With transition-state theory on r2SCAN+rVV10, we obtain for the reaction Ru(EtCp)2 → C14H17Ru* + H* (by C-H scission; Ru(EtCp)2 = bis(ethylcyclopentadienyl)ruthenium) at a full inhibitor layer of p-toluidine (bound by toluidine → C7H8N* + ½ H2; 4.0 per nm²) on bare Cu(111) (1.48 nm² cell, gas at 10 Pa) (remark: not checked against measurements; assumes that the H is carried off; with estimated vibrations) a log10 of the net rate per site in s⁻¹, ignoring competing reactions (150 °C) of -23.4, a log10 of the net rate per site in s⁻¹, ignoring competing reactions (250 °C) of -19.1 and a log10 of the net rate per site in s⁻¹, ignoring competing reactions (350 °C) of -16.1.
With transition-state theory on r2SCAN+rVV10, we obtain for the reaction O-[C6H15Si]* + HfCl4 → O-HfCl3* + [C6H15Si]Cl at a full inhibitor layer of (tert-butyl)(dimethylamino)dimethylsilane (bound by SiMe2(tBu)(NMe2) + H* → SiC6H15* + C2H7N; 2.1 per nm²) on amorphous SiO2 with 4.1 OH per nm² (1.45 nm² cell, gas at 10 Pa) (remark: not checked against measurements; one patch of a glass that a learned potential made; the slab has a lower form; with estimated vibrations) a log10 of the net rate per site in s⁻¹, ignoring competing reactions (150 °C) of -20.1, a log10 of the net rate per site in s⁻¹, ignoring competing reactions (250 °C) of -16.4 and a log10 of the net rate per site in s⁻¹, ignoring competing reactions (350 °C) of -13.9.